Calculated properties

Nb4Au [C2/m]; PBEsol; V/N: 17 Å3/atom